Simulation summary

According to GAM, the KZnP (11-20) surface in P6_3/mmc, #194 (4.0 Å film) has an ionization energy of 2.74 eV.
According to r2SCAN+SOC, the TiCuGeSi (100) surface in P4/nmm, #129 (10.8 Å film) has a calculated band gap of 0.00 eV.
At the HSEsol level, the (101) surface of CaCl2 in P42/mnm (10.4 Å film) shows an electron affinity of 1.86 eV.
According to r²SCAN, a Ge_Ti center in titanium disilicide in P3_212, #153 (1 in 9) has a substitution energy of 4.38 eV.
According to PBEsol, the CaCo4In6 (001) surface in I-42m, #121 (4.8 Å film) has a net magnetic moment of 0.39 μB/atom.
According to PET-OMat-S (machine-learned potential), Mg4Ir2GeSi in P-6m2, #187 has a lowest optical phonon at the zone centre (negative if imaginary) of 78.96 cm⁻¹.
According to PBEsol+DMFT, the (10-10) surface of MgRh3In2 in P-3m1 (3.9 Å film) has a largest lasting moment of a d shell in the paramagnet of 0.250 μB, a largest instantaneous moment of a d shell of 1.128 μB and a mass enhancement of the quasiparticles of 1.366.
At the r²SCAN level, a Ti_V center (site 2 of 2) in V3Mo5 in P4/mmm, #123 (8.33% Ti) shows a lattice constant a of 3.090 Å, a lattice constant c of 12.33 Å, a mean distance from the doped site to its 8 nearest neighbours of 2.695 Å and a change in volume per atom of 0.505 %.
At the r²SCAN level, a neutral Bi vacancy (next to 6 Au and 1 Ge) in Au4GeBi2 in P21/m (28-atom cell) shows a density of states within about 0.4 eV of the Fermi level of 0.387 states/eV per atom.
According to PBEsol, the (100) surface of FePd2Cu in I4/mmm (5.8 Å film) has a density of states within about 0.2 eV of the Fermi level of 0.997 states/eV per atom, a spin polarisation near the Fermi level of -75.01 % and a largest spin moment on one atom of 3.318 μB.
At the HSE06 level, NaMg2AlSe4 in I-42m shows a volume of 26.4 Å³/atom.
At the SG4 level, B substituting for Si (site 3 of 5) in Sn3Si5Ge8 in Pm (1 in 10) (remark: doubtful: it includes the strain energy of another functional's geometry) shows a substitution energy of 0.98 eV.
According to r2SCAN+rVV10, a S_O center (site 1 of 4) in zinc silicate-V in Imma, #74 (1 in 16) (remark: doubtful: it includes the strain energy of another functional's geometry) has a substitution energy of 4.51 eV.
According to PBEsol, a (11-20) slab of CoPt2Ni2Si4 (about 8 Å thick) has a work function of 5.03 eV.
According to r2SCAN+rVV10, a two-dimensional (2D) nanosheet of Ge2ZrF8 in C2/m, #12 (3 layers) has a mean distance to the nearest neighbour of 1.950 Å, a height between the outermost atoms of 12.69 Å and a mean spacing of the layers of 4.958 Å.
At the revTPSS level, a two-dimensional (2D) nanosheet of ZrICl in C2/m, #12 (2 layers) shows an ionization energy of 4.09 eV.